{"formula": "Si-site B at the junction of amorphous Ti₀.₅₀Si₀.₅₀ with Si (sample no. 11, layer 2, site no. 1, local environment: 1 Ti, 4 Si)", "xc": "r²SCAN (our DFT code, on VASP's structure)", "segregation energy E_seg from the bulk [eV]": -0.424, "electron barrier height shift [eV]": 0.0594}
{"formula": "Sb for Ge in the film (site 5, with 3 Ti, 1 Ge and 1 Si as neighbours) at a contact of amorphous Ti0.50(Si,Ge)0.50 on Si0.5Ge0.5, wide sample 10", "xc": "r²SCAN (VASP, relaxed)", "segregation energy E_seg from the bulk [eV]": -1.45, "electron barrier height shift [eV]": 0.0159, "volume change on adding the dopant [Å^3]": 3.72}